RPBE//rev-vdW-DF2 run on decomposition of the PO adsorbate to O and P adatoms on aluminum-terminated RuAl(100) finished: activation barrier relative to the adsorbed reactant = 0.45 eV
r2SCAN+rVV10 run on self-supporting (110)-cut sheet of orthorhombic HfO2 (polar space group Pmn2_1, No. 31) made up of 5 layers of cations, indexed on a 3.4 × 5.1 × 3.8 Å cell, bare (remark: not checked against measurements) finished: γ_surf (mean of both faces) = 1.7 J m-2, excess energy over the monoclinic bulk crystal (space group P21/c) = 593.0 meV per cation, ΔE_bulk of the parent phase relative to the m-phase (P21/c) = 109.9 meV per cation, absolute vacuum-level difference between the two surfaces = 0.00 eV
ωB97M-V//r2SCAN+rVV10 run on NH2/H-terminated Si(100)-(2×1) (one of each per dimer, all NH2 on the same side of the dimer row), reaction Si-H* + aniline → Si-NHPh* + H2, 1.18 nm² cell (remark: r2SCAN+rVV10 missed its lab check on barriers) finished: activation energy from the adsorbed state = 2.08 eV, transition-state energy relative to the separated reactants = 1.40 eV
HSE06 on r2SCAN geometries run on low-density amorphous structure of InGaZnO4 at 4.75 grams per cubic centimetre, O atom (bonded to 1 In and 2 Zn; 3.89 Å from the defect) at interstitial H (charge -1; as H on metal; nearest metals Ga at 1.6 Å, Zn at 2.4 Å, Ga at 3.3 Å, Zn at 3.4 Å and Zn at 3.5 Å) (remark: such values missed their lab check; a learned potential made the glass; usually not the lowest form at this charge) finished: ¹⁷O QCC (C_Q) = 4.69 MHz
rev-vdW-DF2 run on SiO2(0001) (α-quartz, 9.7 geminal SiOH/nm²), ordered monolayer of the aminosilane C8H21NSi (O-H* + R-SiMe2(NMe2) → O-SiMe2R* + HNMe2, R = butyl), 3.25 molecules per nm², 2 per cell (remark: this kind of calculation missed its lab check; such changes were mostly too negative) finished: ΔΦ (vacuum level shift, no band bending) = -1.19 eV
RPBE run on one Ti adatom on pseudomorphic 2 ML Ti/Ta(110) (remark: not checked against measurements; the added element's arrangement is assumed) finished: adatom migration barrier for hopping in the most favourable direction = 0.143 eV, activation energy for adatom hopping in the second easiest direction = 0.184 eV
RPBE//r2SCAN+rVV10 run on clean (111) facet of Pt, reaction HfCp2Cl2 → Hf(C5H5)2Cl* + Cl* (HfCp2Cl2 = dichlorobis(cyclopentadienyl)hafnium), 1.07 nm² cell (remark: r2SCAN+rVV10 missed its lab check on barriers; its electronic state is in doubt; the saddle covers only part of the step; the saddle may be that of another motion) finished: transition-state energy relative to the separated reactants = 1.37 eV
r2SCAN+rVV10 run on polar Pca2₁ Hf0.5Zr0.5O2 containing Gd on 12.5% of cation sites together with compensating O-site vacancies on 3.12% of O sites, stress-free, one quasi-random Hf14Zr14Gd4O62 cell, single domain, axis 1 the long one and 3 along the polarization as counted from fluorite (remark: not checked against measurements) finished: d33 = -1.5 pm/V, d31 = 2.1 pm/V, d32 = -3.4 pm/V, d15 = 3.9 pm/V, d24 = 9.9 pm/V, effective d33,f of a film clamped by its substrate, along c = -2.07 pm/V